Simulation summary

At the MACE-MPA-0 (machine-learned potential) level, Ba₃ZnP₂O (P4/mmm, #123) shows a lowest zone-center optical phonon frequency (negative if imaginary) of -128.2 cm^-1.
According to DFT (PBEsol), hcp Co (P63/mmc) (+2.4% biaxial strain in the (0001) plane, other dimensions held) has a lowest zone-center optical phonon frequency (negative if imaginary) of 152.0 cm^-1.
According to DFT (PBE), GaAl3P2As2 (Pm) (+2% biaxial strain in the (001) plane) has a lowest zone-center optical phonon frequency (negative if imaginary) of 87.48 cm^-1, a one-third of the trace of the high-frequency dielectric tensor of 9.835 and a n_avg (long-wavelength limit, mean over directions) of 3.136.
At the DFT (PBE) level, GaAlNP (P3m1, #156) shows a lowest zone-center optical phonon frequency (negative if imaginary) of 119.8 cm^-1.
At the MACE-MPA-0 (machine-learned potential) level, MgZn₆O₇ (C2/m, #12) shows a lowest zone-center optical phonon frequency (negative if imaginary) of 101.6 cm^-1.
According to MACE-MPA-0 (machine-learned potential), Al₅NP₄ (R3m, #160) has a lowest zone-center optical phonon frequency (negative if imaginary) of 72.36 cm^-1.
According to SevenNet-l3i5 (machine-learned potential), K3Ta2NbO9 (P4/mmm) (+4.5% shear strain between [100] and [001]) has a lowest zone-center optical phonon frequency (negative if imaginary) of -171.9 cm^-1.
At the PET-OMat-S (machine-learned potential) level, Ge₅C₃ (P4̄3m, #215) shows a lowest zone-center optical phonon frequency (negative if imaginary) of 135.6 cm^-1.
At the GFN1-xTB (tight binding) level, ZrTi3O8 (Cmmm) (+1.5% shear strain between [100] and [010]) shows a lowest zone-center optical phonon frequency (negative if imaginary) of -181.5 cm^-1.
According to SevenNet-l3i5 (machine-learned potential), BaSrPb₂O₆ (P4/mmm, #123) has a lowest zone-center optical phonon frequency (negative if imaginary) of -94.84 cm^-1.
According to DFT (PBEsol), an isolated sheet of CrOCl has a lowest zone-center optical phonon frequency (negative if imaginary) of 87.05 cm^-1.
At the PET-MAD-S 1.6+D3(BJ) (machine-learned potential) level, Ga₈Te₂Se₅S (P3m1, #156) shows a lowest zone-center optical phonon frequency (negative if imaginary) of 12.91 cm^-1.
At the PBE+D3(BJ) level, InGaS₂ (P6̄m2, #187) (using the InGaSe₂ cell parameters) shows a lowest zone-center optical phonon frequency (negative if imaginary) of 20.37 cm^-1.
According to DFT (PBEsol), Au₂AgSn₃ (R3̄c, #167) has a lowest zone-center optical phonon frequency (negative if imaginary) of 37.73 cm^-1.
At the PET-OMAD-S (machine-learned potential) level, Al₃GaSb₂As₂ (Fmm2, #42) shows a lowest zone-center optical phonon frequency (negative if imaginary) of 71.56 cm^-1.
At the SevenNet-0 (machine-learned potential) level, Sr₆CN₂S (P4/mmm, #123) shows a lowest zone-center optical phonon frequency (negative if imaginary) of -145.7 cm^-1.
According to DFT-LDA, Al₄P₃As (Amm2, #38) (under biaxial strain of -3.6% in the (001) plane, other dimensions fixed) has a lowest zone-center optical phonon frequency (negative if imaginary) of 62.37 cm^-1.
At the SevenNet-0 (machine-learned potential) level, K₅AuCO (R3m, #160) shows a lowest zone-center optical phonon frequency (negative if imaginary) of 18.20 cm^-1.
According to vdW-DF, Ga₃AlN₄ (P4̄3m, #215) (+1.6% (001) biaxial strain) has a lowest zone-center optical phonon frequency (negative if imaginary) of 174.4 cm^-1.
According to PET-OMAD-S+D3(BJ) (machine-learned potential), CuGaI₄ (P2/m, #10) has a lowest zone-center optical phonon frequency (negative if imaginary) of 40.48 cm^-1.
According to DFT (PBEsol), o-HfO₂ (Pca2₁, #29) has a lowest zone-center optical phonon frequency (negative if imaginary) of 120.0 cm^-1.
According to DFT (r2SCAN), chalcopyrite CuInSe2 (I-42d) (at 2 GPa) has a lowest zone-center optical phonon frequency (negative if imaginary) of 54.44 cm^-1.
According to Stillinger-Weber (force field), CdHgTe₂ (P3m1, #156) (+1% (0001) biaxial strain) has a lowest zone-center optical phonon frequency (negative if imaginary) of 45.20 cm^-1.
At the DFT-LDA level, Li₂NaBi (Fm3̄m, #225) shows a lowest zone-center optical phonon frequency (negative if imaginary) of 132.2 cm^-1.